First-principles data

rhombohedral RbHoSe₂(101̄4) on trigonal AlPO₄(101̄0) was studied in r2SCAN+rVV10, where its minimum interfacial distance equals 2.14 angstrom.

cubic ScSe(100) on orthorhombic CaCl₂(110) was studied in r2SCAN+rVV10, where its minimum interfacial distance equals 2.56 angstrom and its interfacial dipole equals -0.351 eV.

Within r2SCAN+rVV10, monoclinic CuAl(112̄) on rhombohedral RbLaS₂(101̄4) is found to have a minimum interfacial distance of 2.26 angstrom and an interfacial dipole of 1.61 eV.

cubic V₃Si(110) on half-Heusler NdPdBi(110) was studied in r2SCAN+rVV10, where its minimum interfacial distance equals 2.55 angstrom and its interfacial dipole equals 1.21 eV.

Within r2SCAN+rVV10, Fm-3m Cu(100) on R3c LiNbO3(11-20), fit 2 is found to have a minimum interfacial distance of 1.94 angstrom and an interfacial dipole of -0.213 eV.

Within r2SCAN+rVV10, I4/mmm Y2BiO2(101) on R-3m Al4C3(0001) is found to have a minimum interfacial distance of 1.87 angstrom and an interfacial dipole of -0.537 eV.

tetragonal Ti₄O₅(101) on monoclinic LuTaO₄(010) was studied in r2SCAN+rVV10, where its minimum interfacial distance equals 1.96 angstrom and its interfacial dipole equals -0.916 eV.

orthorhombic PtSi(100) on cubic Ge(111) was studied in r2SCAN+rVV10, where its minimum interfacial distance equals 2.36 angstrom and its interfacial dipole equals -0.121 eV.

Within r2SCAN+rVV10, hexagonal Ru(0001) on tetragonal Cu₂HgSiTe₄(110) is found to have a minimum interfacial distance of 2.28 angstrom and an interfacial dipole of 0.406 eV.

Within r2SCAN+rVV10, cubic HfN(100) on tetragonal FeF₂(001) is found to have a minimum interfacial distance of 2.05 angstrom and an interfacial dipole of -1.27 eV.

fcc Cu(111) on rhombohedral Ba₃Nb₂O₈(0001) was studied in r2SCAN+rVV10, where its minimum interfacial distance equals 1.96 angstrom and its interfacial dipole equals 2.13 eV.

cubic Ba₃SnO(100) on tetragonal GeO₂(100) was studied in r2SCAN+rVV10, where its minimum interfacial distance equals 2.54 angstrom and its interfacial dipole equals -2.67 eV.